r2SCAN gives a two-dimensional structure of Sn₃CuO₄ (remark: doubtful) a work function of 4.7 eV.